First-principles data

| Crystal | Space group | System | Theory | Remark | Result |
|---|---|---|---|---|---|
| VO(AsO4) | No. 9 | - | r²SCAN, of the electrons alone, at long wavelengths | - | Δn 0.166; index of refraction (n) 2.083 |
| La2Pt4ZnSi3 | No. 115 | - | r²SCAN | - | heat of formation -1.13 eV/atom |
| Ag2GaAlO4 | P-3m1 | temperature: 300, bands: hse06, carriers: holes, doping: 19 | strained cells' levels (r²SCAN, without spin-orbit coupling) | - | valence-band deformation potential 3.6 eV |
| (010) wurtzstannite Cu2HgGeS4 surface | - | - | r²SCAN | - | γ_surf 0.23 J/m^2 |
| Ag2InGaTe4 | No. 82 | - | r²SCAN+rVV10 | - | lattice thermal conductivity along the a axis at room temperature from the Boltzmann transport equation with r2SCAN 1.45 W/mK; lattice contribution to the thermal conductivity along b at room temperature (Boltzmann transport, r2SCAN meta-GGA) 1.45 W/mK; lattice thermal conductivity κ_L in the c direction at room temperature from the phonon BTE with the r2SCAN functional 1.48 W/mK; thermal-conductivity-weighted median phonon mean free path at room temperature from r2SCAN BTE calculations 68.7 nm; direction-averaged phonon thermal conductivity of the isotopically pure crystal at room temperature from the Boltzmann transport equation with r2SCAN 1.47 W/mK; relative weight of four-phonon processes in the scattering of heat-conducting phonons at room temperature (r2SCAN Boltzmann transport) 27.5 % |
| WO2F | No. 15 | - | derived from Berry phases for the Born charges (r²SCAN+U) | - | maximum principal value of the tungsten Born effective charge tensor 10.01 e |
| CsCuZrSe3 | No. 63 | - | an optimally tuned hybrid (PBE-based) | - | short-range HFX fraction α_SR (tuned) 31.6 %; spread Ω of the Wannier function used in the optimal tuning 2.78 Å² |
| Pr3GaTe2 | No. 70 | - | HSE06 | 4f levels left out | calculated band-gap energy 0.00 eV |